Within r²SCAN, RhMnZrHf (P4mm, tetragonal) is found to have an electronic density of states at the Fermi level N(EF) of 0.21 per eV per atom.

Al4PdLa (Pmma, orthorhombic) was studied in r²SCAN, where its electronic density of states at the Fermi level N(EF) equals 0.45 per eV per atom.

Sc6Zn5Ga (Cmmm) was studied in r²SCAN, where its electronic density of states at the Fermi level N(EF) equals 0.75 per eV per atom.

Sn4Cs3Cl12 (Im-3m, cubic) was studied in r2SCAN+rVV10, where its electronic density of states at the Fermi level N(EF) equals 0.12 per eV per atom.